When HfAg2LiNaS4 (P-42m) is calculated with AM05, the formation energy is -0.9 eV per atom.
We ran PET-OMat-S (machine-learned potential) on InSrRb2 (P4/mmm) and found that its formation energy is 0.1 eV per atom.
When Pb4SSeTe2 (Pmm2) is calculated with LDA, the formation energy is -0.5 eV per atom.
When CdNaCsTe2 (I-4m2) is calculated with BLYP, the formation energy is -1.0 eV per atom.
When CoCu3 (R-3m) is calculated with PET-OMat-S (machine-learned potential), the formation energy is 0.2 eV per atom.
When Sb3Se2 (I4/mmm) is calculated with vdW-DF-cx (remark: doubtful: it includes the strain energy of another functional's geometry), the formation energy is 0.1 eV per atom.
We ran HSE06 on AlMoTaTi3 (I4/mmm) and found that its formation energy is -0.1 eV per atom.
When InPt2MgBa (I-4m2) is calculated with TM, the formation energy is -0.6 eV per atom.
We ran r2SCAN on Li6SbAs (P-3m1) (m/n superlattice, m = 2, n = 2) and found that its formation energy is -0.8 eV per atom.
When Al3Ir3Ti2HfMg3 (Imm2) is calculated with LAK (remark: doubtful: it includes the strain energy of another functional's geometry), the formation energy is -0.8 eV per atom.
We ran PBEsol on NiLaSiN (P4/nmm) and found that its formation energy is -1.2 eV per atom.
When BaNaAs (F-43m) is calculated with RPA@r2SCAN, the formation energy is -1.0 eV per atom.
We ran PET-OMAD-S (machine-learned potential) on Ga2Rh3Ca (P6/mmm) and found that its formation energy is -0.6 eV per atom.
We ran PBEsol on K5H4F (Immm) and found that its formation energy is -0.7 eV per atom.
We ran r2SCAN+SOC on WLaF6 (Fm-3m) and found that its formation energy is -3.1 eV per atom.
When InZnSrGe2 (Imm2) is calculated with optB86b-vdW (remark: doubtful: it includes the strain energy of another functional's geometry), the formation energy is -0.3 eV per atom.
We ran TM on InAl5N4Sb2 (R3) and found that its formation energy is -0.4 eV per atom.
When SbRh3 (Pm-3m) is calculated with vdW-DF3-opt2, the formation energy is -0.2 eV per atom.
When BaCuIn3 (I-4m2) is calculated with r2SCAN, the formation energy is -0.3 eV per atom.
We ran r2SCAN on Sn2YCa (P4/mmm) and found that its formation energy is -0.7 eV per atom.
We ran PET-MAD-S 1.6 (machine-learned potential) on TiZr3Si4 (Cm) and found that its formation energy is -0.9 eV per atom.
When Mo2WTaP4 (Amm2) is calculated with r2SCAN, the formation energy is -0.7 eV per atom.
We ran r2SCAN+SOC on Pt3P2 (P-4m2) and found that its formation energy is -0.3 eV per atom.
We ran LDA+SOC on BaSr2As2 (P-3m1) (remark: doubtful: it includes the strain energy of another functional's geometry) and found that its formation energy is -1.1 eV per atom.